First-principles data

Calculations on MoPt7 in P-6m2 with SevenNet-l3i5 (machine-learned potential) yield a softest optical mode frequency at q = 0 (negative if unstable) of 65.09 cm⁻¹.
Calculations on Ba2TaO4 in I4/mmm, no. 139 with DFT (PBEsol) yield a softest optical mode frequency at q = 0 (negative if unstable) of 90.69 cm⁻¹.
With PET-OMat-S (machine-learned potential), we obtain for SrCa5Se6 in C2/m, no. 12 a softest optical mode frequency at q = 0 (negative if unstable) of 95.77 cm⁻¹.
With DFT (PBEsol), we obtain for Pt3Cu3Al2 in Pmmm a softest optical mode frequency at q = 0 (negative if unstable) of 75.35 cm⁻¹.
Calculations on C12H4F4Cl2O2 in P-1, no. 2 (P = 1 GPa) with rVV10 yield a softest optical mode frequency at q = 0 (negative if unstable) of 44.97 cm⁻¹.
Calculations on ZrFePb2O6 in Fm-3m, no. 225 with SevenNet-0 (machine-learned potential) yield a softest optical mode frequency at q = 0 (negative if unstable) of -131.7 cm⁻¹.
Calculations on SiH3Br (bromosilane) in Cmc21, no. 36 with HSE06+D3 yield a softest optical mode frequency at q = 0 (negative if unstable) of 35.27 cm⁻¹.
With rVV10, we obtain for Ge6H12N3OP in R3m, no. 160 a softest optical mode frequency at q = 0 (negative if unstable) of 23.92 cm⁻¹.
With DFT (PBEsol), we obtain for RbGeCl3 (rubidium germanium chloride) in Cmcm, no. 63 a softest optical mode frequency at q = 0 (negative if unstable) of -106.3 cm⁻¹.
Calculations on K2Cu in P6/mmm, no. 191 with MACE-MPA-0 (machine-learned potential) yield a softest optical mode frequency at q = 0 (negative if unstable) of -54.33 cm⁻¹.
Calculations on AlCoNiCu in Pmmm with HSE06 hybrid DFT (remark: doubtful) yield a softest optical mode frequency at q = 0 (negative if unstable) of 133.2 cm⁻¹.
With MACE-MPA-0 (machine-learned potential), we obtain for Ti3Nb2Mo2 in C2/m, no. 12 a softest optical mode frequency at q = 0 (negative if unstable) of 108.4 cm⁻¹.
With PET-OMAD-S (machine-learned potential), we obtain for Y3ZrRh4 in P4/mmm a softest optical mode frequency at q = 0 (negative if unstable) of 49.12 cm⁻¹.
With MACE-MPA-0+D3(BJ) (machine-learned potential), we obtain for Zn2Ga3AlO8 in R-3m a softest optical mode frequency at q = 0 (negative if unstable) of 120.5 cm⁻¹.
With MACE-MPA-0 (machine-learned potential), we obtain for LiNi4Sb2 in R-3m, no. 166 a softest optical mode frequency at q = 0 (negative if unstable) of 29.21 cm⁻¹.
With DFT (PBEsol), we obtain for Ru2CoPt4Al in P4/mmm, no. 123 (remark: not the ground state) a softest optical mode frequency at q = 0 (negative if unstable) of 78.66 cm⁻¹.
Calculations on MoCo2Al3 in P4/mmm with SevenNet-0 (machine-learned potential) (remark: doubtful: it relaxed to a cell whose proportions differ from the given one's by over 8%) yield a softest optical mode frequency at q = 0 (negative if unstable) of 92.43 cm⁻¹.
With MACE-MPA-0 (machine-learned potential), we obtain for Ni2VSi in Pmc21 (remark: doubtful: it relaxed to a cell whose proportions differ from the given one's by over 8%) a softest optical mode frequency at q = 0 (negative if unstable) of 49.15 cm⁻¹.
With PET-OMat-S (machine-learned potential), we obtain for Ti5Rh4Co in P4/mmm, no. 123 a softest optical mode frequency at q = 0 (negative if unstable) of 48.23 cm⁻¹.
Calculations on MgAu5Ag2 in I4/mmm, no. 139 with EAM (force field) yield a softest optical mode frequency at q = 0 (negative if unstable) of 55.40 cm⁻¹.
With r2SCAN meta-GGA, we obtain for CsIO3 in R3m (-1.6% biaxial strain in the (0001) plane) a softest optical mode frequency at q = 0 (negative if unstable) of 80.64 cm⁻¹.
Calculations on Sr8NbRuO12 in R-3 with MACE-MPA-0 (machine-learned potential) yield a softest optical mode frequency at q = 0 (negative if unstable) of 77.32 cm⁻¹.
With PET-OMat-S (machine-learned potential), we obtain for Y2MoO6 in Ccce, no. 68 a softest optical mode frequency at q = 0 (negative if unstable) of -44.87 cm⁻¹.
With HSE06 hybrid DFT, we obtain for YTiMoIr2 in I-4m2 a softest optical mode frequency at q = 0 (negative if unstable) of 116.6 cm⁻¹.